Simulation summary

orthorhombic Sr6Ag2Al in Fmmm, orthorhombic
functional: r²SCAN
spectral width of the hyperbolic regime: 0.00 eV
avg. Im ε_inter for λ from 800 to 2500 nm: 29

Y6Ag5Bi in Immm
functional: r²SCAN
spectral width of the hyperbolic regime: 0.00 eV
avg. Im ε_inter for λ from 800 to 2500 nm: 29

orthorhombic Ca2Pd2Sn in Fdd2, orthorhombic
functional: r²SCAN
spectral width of the hyperbolic regime: 0.00 eV
avg. Im ε_inter for λ from 800 to 2500 nm: 45

rhombohedral Rh3Ga2Al2 in R-3m, rhombohedral
functional: r²SCAN
spectral width of the hyperbolic regime: 0.00 eV
avg. Im ε_inter for λ from 800 to 2500 nm: 24

orthorhombic Mg3Ni2Ga3 in Cmcm, orthorhombic
functional: r²SCAN
spectral width of the hyperbolic regime: 0.00 eV
avg. Im ε_inter for λ from 800 to 2500 nm: 45

tetragonal La4Mg3Pd in P4/mmm, tetragonal
functional: r²SCAN
spectral width of the hyperbolic regime: 0.00 eV
avg. Im ε_inter for λ from 800 to 2500 nm: 35

rhombohedral Sn2BiAs in R-3m, rhombohedral
functional: r²SCAN+rVV10
spectral width of the hyperbolic regime: 0.00 eV
avg. Im ε_inter for λ from 800 to 2500 nm: 56

trigonal CaYPt2Ga2 in P-3m1, trigonal
functional: r²SCAN
spectral width of the hyperbolic regime: 0.00 eV
avg. Im ε_inter for λ from 800 to 2500 nm: 27

orthorhombic La3Pd2Ag9 in Immm, orthorhombic
functional: r²SCAN
spectral width of the hyperbolic regime: 0.00 eV
avg. Im ε_inter for λ from 800 to 2500 nm: 41

tetragonal CaY4In5 in P4/mmm, tetragonal
functional: r²SCAN
spectral width of the hyperbolic regime: 0.00 eV
avg. Im ε_inter for λ from 800 to 2500 nm: 33